Computed values

1. chromium trichloride, freestanding sheet: HSE03 electron affinity χ 4.68 eV
2. germanium monoselenide, freestanding sheet: HSE06@PBE electron affinity χ 3.15 eV